Formula; Case; Theory; Remark; Result
second transition state in the aqueous cleavage of the Si-O bond of Si(OH)-O at a bridgehead of the cage Si(OSiH2O)3SiH (a cluster model of SiO2) by HF2⁻; "3 further explicit waters, etchant at 1 mol/L, associative path; at this point: Si-O breaks and H transfer"; ωB97M-V/SMD//B3LYP-D4; -; "WBI(Si–O_leaving) 0.34; intrinsic atomic orbital (IAO) charge on the Si center 1.92 e; q_IAO(leaving O) -0.90 e"
NiSi2 (nickel silicide); non-close-packed step running along [11-2] on the (111) surface, fluorite structure, unreconstructed, terrace ending in a whole Si-Ni-Si layer, one layer high, from the vicinal (021) surface with terraces 3.8 Å wide, second lowest-energy edge termination in PBEsol at midway chemical potentials, whose least coordinated atom is Ni with 4 neighbours, with 1 fewer Si atom per period than the crystal and its terraces would have; r²SCAN+rVV10 on rescaled PBEsol geometries; "rough, as it depends on the slab's thickness; such dipoles came out smaller than the few measured ones"; electric dipole moment of one repeat length of step (positive for work function change ΔΦ < 0) 0.119 D